DFT results

Mg6HgIn in P-6m2 by DFT (r2SCAN) => volumetric mass density 4.47 g/cm^3, formation energy with respect to competing phases 11 meV/atom, cohesive energy 1.77 eV per atom, N(E$_F$) 0.31 per eV per atom
Ag$_3$Fe$_2$B in P2$_1$/m, no. 11 by DFT (r2SCAN) => volumetric mass density 9.19 g/cm^3, formation energy with respect to competing phases 174 meV/atom, cohesive energy 3.97 eV per atom, N(E$_F$) 0.43 per eV per atom
tusionite (MnSnB$_2$O$_6$) by r²SCAN+U => volumetric mass density 4.77 g/cm^3, formation energy with respect to competing phases -22 meV/atom; vs experiment: density = 4.81 g/cm³ (tusionite)
MgMoS4 in C2/m by vdW-DF3-opt2 => volumetric mass density 2.95 g/cm^3, formation energy with respect to competing phases 310 meV/atom
Al$_3$Ga$_2$LiTe$_2$Se$_6$ in C2, no. 5 by r²SCAN+rVV10 => volumetric mass density 4.41 g/cm^3, cohesive energy 3.71 eV per atom
Mo$_2$W$_3$Nb in Imma, no. 74 by DFT (r2SCAN) => volumetric mass density 14.37 g/cm^3, formation energy with respect to competing phases 9 meV/atom, cohesive energy 7.00 eV per atom, N(E$_F$) 0.40 per eV per atom
Ta4CN3 in Fmm2 by DFT (r2SCAN) => volumetric mass density 14.78 g/cm^3, formation energy with respect to competing phases 100 meV/atom, cohesive energy 7.82 eV per atom, N(E$_F$) 0.44 per eV per atom
Al$_8$Ni$_7$Sr in P4/mmm, no. 123 by DFT (r2SCAN) => volumetric mass density 5.24 g/cm^3, formation energy with respect to competing phases 89 meV/atom, cohesive energy 4.47 eV per atom, N(E$_F$) 0.46 per eV per atom